Simulation summary

transition-state theory on optB88-vdW//r²SCAN+rVV10 run on bare W(110), reaction Hf(OiPr)4 → Hf(OiPr)3* + OiPr* (Hf(OiPr)4 = tetraisopropoxohafnium) at a full inhibitor layer of aniline (bound by aniline → C6H6N* + ½ H2; 2.0 per nm²), less one molecule per cell,, 1.48 nm² cell, gas at 10 Pa (remark: not checked against measurements; an unconfirmed saddle; the product can fall back, so it assumes a further step that takes 1 s; with estimated vibrations) finished: lg(r_net / s⁻¹) per site, competing pathways excluded, T = 150 °C = -6.8, lg(r_net / s⁻¹) per site, competing pathways excluded, T = 250 °C = -5.5, lg(r_net / s⁻¹) per site, competing pathways excluded, T = 350 °C = -4.6
HSE06+rVV10 on r²SCAN+rVV10 geometries run on one Cd atom on freestanding graphene with a single C vacancy surrounded by 3 substitutional N atoms in place of its rim atoms (remark: the same calculation in r2SCAN+rVV10 missed its lab check) finished: adsorption energy at the most stable site, relative to the isolated atom (positive = bound) = 1.30 eV, E_TS (through-sheet penetration, free atom = 0) = 3.47 eV, most favorable site energy, adatom on the perfect sheet as reference = -1.12 eV, energy relative to an adatom on the pristine sheet at the transition state for passing through = 3.64 eV
ωB97X-D3(BJ) run on gaseous RhH(chd), name: (1,3-cyclohexadiene)hydridorhodium finished: rhodium–hydrogen distance (centre to ligand) = 1.597 Å, shortest Rh–C bond length (central atom to ligand) = 2.027 Å, largest Rh–C separation between centre and ligand = 2.308 Å, H-Rh-chd angle = 132 degrees
HSE06 hybrid DFT run on beta-trisilicon tetranitride, defect pair of a boron-on-silicon substitution and a nitrogen vacancy, charge +1, spin 1/2, on the N site with 3 Si at a mean 1.73 Å, about Cs symmetry, nucleus: Si with 4 N at 1.72 to 1.75 Å, 2.98 Å from the atom with the most spin, mean of 2 alike (remark: this charge is never the stable one; the isotropic part lacks core polarization) finished: ²⁹Si A-tensor principal component of least magnitude = -7.06 MHz, ²⁹Si A-tensor principal component of second-largest magnitude = -7.23 MHz, largest-magnitude principal component of A(²⁹Si) = -8.62 MHz
r²SCAN-D4//ωB97X-D3(BJ) run on gas-phase dissociative ionization e⁻ + Cu(NEtMe) → Cu⁺ + NEtMe + 2 e⁻ (remark: not checked against measurements) finished: minimum energy thermochemically required for the reaction at 0 K = 10.21 eV
HSE06 on r²SCAN geometries run on amorphous In-Ga-Zn oxide (In:Ga:Zn = 2:1:2), O atom (bonded to 2 In and 1 Zn; 3.24 Å from the defect) at an O vacancy (charge 0; the missing O was bonded to 1 In, 1 Ga and 1 Zn; nearest metals Zn at 1.7 Å, In at 1.8 Å, Ga at 2.4 Å, Zn at 2.9 Å and In at 3.2 Å) (remark: such values missed their lab check; a learned potential made the glass) finished: C_Q (e²qQ/h) of ¹⁷O = 5.92 MHz
PBE0-D3(BJ)//ωB97X-D3(BJ) run on dissociative electron attachment to gas-phase H2CS yielding CH2⁻ + S (remark: not checked against measurements) finished: minimum energy thermochemically required for the reaction at 0 K = 4.92 eV
rev-vdW-DF2 run on H penetration into Cu(111), initial state: most stable subsurface site down to 2.15 Å, final state: most stable site 2.15–4.3 Å deep, moving atom: the most weakly adsorbed of 5 H per cell (9.9 nm⁻²), others remain adsorbed (remark: not checked against measurements) finished: overall ΔE‡ (no ZPE correction) = 0.33 eV, zero-point energy (ZPE) contribution to the activation barrier = 0.06 eV, attempt frequency at 300 °C = 6.9e+12 s⁻¹
rev-vdW-DF2//r²SCAN+rVV10 run on chlorinated monoclinic HfO2(-111), with 9.2 Cl per nm², reaction Hf(OCH3)* + Cl* + CH3OH(g) → Hf(OCH3)2* + HCl(g) at a top Hf atom (originally bonded to 4 O and 3 Cl), 1.31 nm² cell (remark: not checked against measurements; includes the strain of a crowded layer; may include a rearrangement of the surface) finished: reaction energy of the ligand uptake step = -0.32 eV
rev-vdW-DF2//r²SCAN+rVV10 run on F2 adsorbed on bare amorphous InGaZnO4, coverage 0.86 per nm², intact (remark: not checked against measurements; one small patch, and a learned potential made the glass; at best metastable, as a reacted form is lower in r2SCAN+rVV10) finished: E_ad (negative values indicate attraction to the surface) = -0.14 eV
B3LYP-D4/C-PCM run on TS1 for cleavage of the Si–N bond of Si(NH2)2F–NHSiH3 (silicon nitride cluster model) by aqueous HF, no further explicit waters, etchant at 1 mol/L, associative path; at this point: Si-F forms and H transfer finished: length of the Si–N bond to the leaving group = 1.818 Å, imaginary frequency magnitude = 177 cm⁻¹, length of the partially formed Si-F bond = 2.575 Å, angle of the bond being formed to the leaving-group bond = 65 deg
HSE06 hybrid DFT run on V_OH defect (one H inside an O vacancy) in a-In-Ga-Zn-O with In:Ga:Zn = 1:3:6 (remark: a learned potential made the glass; not checked against measurements; leaves out levels buried in the valence band; some of its traps are shallow in r2SCAN, and may ionise in a larger cell) finished: scatter (standard deviation) over sites of the occupied Kohn-Sham defect level, q = -1 = 0.45 eV